{"compound": "SiGe (F-43m) with 6.25% of the Ge atoms replaced by V (1.5×10²¹ cm⁻³)", "system": "ordered alloy, periodic dopants in charge state q = 0, undoped lattice parameters from r2SCAN, w/o SOC", "method": "HSE06 on r²SCAN geometries", "remark": "not checked against measurements; its carriers are neither clearly free nor bound; the valence band edge is ill-defined", "centroid of the majority-spin V d resonance in the conduction band, measured from the valence band maximum [eV]": 1.50, "bottom of the majority-spin vanadium d band within the conduction band above the valence-band edge [eV]": 1.46, "top of the majority-spin V d level in the conduction band above the valence band edge [eV]": 1.58, "majority-spin CB V d level occupation [%]": 0.0, "vanadium share of the majority-spin V d band in the conduction band [%]": 51}
{"compound": "HfS2 (P-3m1) with 4.17% V substitution for Hf (6.2×10²⁰ cm⁻³)", "system": "layered bulk, periodic dopants (q = 0), undoped r2SCAN+rVV10 cell, w/o SOC", "method": "TASK on r²SCAN+rVV10 geometries", "remark": "not checked against measurements", "centroid of the majority-spin V d resonance in the conduction band, measured from the valence band maximum [eV]": 2.47, "bottom of the majority-spin vanadium d band within the conduction band above the valence-band edge [eV]": 2.34, "top of the majority-spin V d level in the conduction band above the valence band edge [eV]": 2.54, "majority-spin CB V d level occupation [%]": 0.0, "vanadium share of the majority-spin V d band in the conduction band [%]": 38}